Calculated properties

Calculations on Sc₄ZrPt₅ intermetallic [P4/mmm, no. 123] with DFT (r2SCAN) yield a NN Sc–Pt separation of 2.83 Å and a NN Zr–Pt separation of 2.89 Å.
Calculations on Y₂BiSb (yttrium bismuth antimonide) [I4₁/amd, no. 141] with r²SCAN+rVV10 yield a NN Y–Sb separation of 3.09 Å and a NN Y–Bi separation of 3.12 Å.
Calculations on CoPt₅ intermetallic [Amm2, no. 38] with DFT (r2SCAN) yield a NN Co–Pt separation of 2.61 Å and a shortest Pt–Pt distance of 2.71 Å.
Calculations on In₂S (indium(I) sulfide) [R3̄m, no. 166] with r²SCAN+rVV10 yield a NN In–S separation of 2.74 Å.
With DFT (r2SCAN), we obtain for La₂Ni₄Cu₅ intermetallic [Fmmm, no. 69] a NN Ni–Cu separation of 2.44 Å and a NN La–Ni separation of 2.88 Å.
Calculations on BaSr₂CaZn intermetallic [P4/mmm, no. 123] with DFT (r2SCAN) yield a NN Ca–Zn separation of 3.02 Å, a NN Sr–Zn separation of 3.17 Å and a NN Ba–Sr separation of 4.37 Å.
With r²SCAN+rVV10, we obtain for C₆H₃I₃ [P2₁2₁2₁, no. 19] a NN C–H separation of 1.08 Å, a shortest C–C distance of 1.39 Å and a NN C–I separation of 2.10 Å.
Calculations on ScMgIn [P-62m] with DFT (r2SCAN) yield a NN Mg–In separation of 2.81 Å and a NN Sc–In separation of 3.11 Å.
With DFT (r2SCAN), we obtain for Li₃BiS₃ (lithium bismuth sulfide) [R3̄, no. 148] a NN Li–S separation of 2.45 Å and a NN Bi–S separation of 2.74 Å.
Calculations on LiNiUSe₃ (lithium nickel uranium selenide) [P2₁/m, no. 11] with DFT (r2SCAN) yield a NN Ni–Se separation of 2.38 Å, a NN Li–Se separation of 2.63 Å and a NN U–Se separation of 2.83 Å.
Calculations on La₇PdPt₄ intermetallic [Cm, no. 8] with DFT (r2SCAN) yield a NN La–Pt separation of 2.91 Å and a NN La–Pd separation of 2.95 Å.
Calculations on Na2LiMoCl6 [R3] with r²SCAN+U yield a NN Mo–Cl separation of 2.48 Å, a NN Li–Cl separation of 2.51 Å and a NN Na–Cl separation of 2.74 Å.
Calculations on VWRu intermetallic [P4/nmm, no. 129] with DFT (r2SCAN) yield a NN V–Ru separation of 2.53 Å and a shortest W–W distance of 2.66 Å.
With r²SCAN+U, we obtain for TiVO₄ (titanium vanadium oxide) [P2₁/c, no. 14] a NN V–O separation of 1.77 Å and a NN Ti–O separation of 1.85 Å.
Calculations on K2TlAsBr6 [R3] with r²SCAN+rVV10 yield a NN As–Br separation of 2.66 Å, a NN Tl–Br separation of 3.12 Å and a NN K–Br separation of 3.25 Å.
Calculations on CaAu₆In₅ intermetallic [C2/m, no. 12] with DFT (r2SCAN) yield a NN Au–In separation of 2.72 Å and a NN Ca–Au separation of 3.02 Å.
With DFT (r2SCAN), we obtain for CaAg₄Al intermetallic [Cmmm, no. 65] a NN Ag–Al separation of 2.70 Å and a NN Ca–Ag separation of 3.18 Å.
With r²SCAN+rVV10, we obtain for TlBa₆I₅ (thallium barium iodide) [C2/m, no. 12] a NN Tl–Ba separation of 3.35 Å and a NN Ba–I separation of 3.51 Å.
With r²SCAN+rVV10, we obtain for K₂UZrS₆ (potassium uranium zirconium sulfide) [P2₁/c, no. 14] a NN U–S separation of 2.54 Å, a NN Zr–S separation of 2.54 Å and a NN K–S separation of 3.19 Å.
Calculations on La₄BiSb₂Te [P2/m, no. 10] with r²SCAN+rVV10 yield a NN La–Sb separation of 3.23 Å, a NN La–Bi separation of 3.29 Å and a NN La–Te separation of 3.30 Å.
With r²SCAN+rVV10, we obtain for LiBaBiSe₃ (lithium barium bismuth selenide) [P2₁/m, no. 11] a NN Li–Se separation of 2.55 Å, a NN Bi–Se separation of 2.91 Å and a NN Ba–Se separation of 3.29 Å.
Calculations on SnF₃ (tin fluoride) [P4₂/mcm, no. 132] with DFT (r2SCAN) yield a NN Sn–F separation of 1.98 Å.
With r²SCAN+rVV10, we obtain for FrNa₅P₂ (francium sodium phosphide) [Immm, no. 71] a NN Na–P separation of 2.74 Å and a NN Fr–Na separation of 3.86 Å.
With DFT (r2SCAN), we obtain for Mg₂Au₆Sn intermetallic [C2/m, no. 12] a NN Mg–Au separation of 2.82 Å, a shortest Au–Au distance of 2.85 Å and a NN Au–Sn separation of 2.88 Å.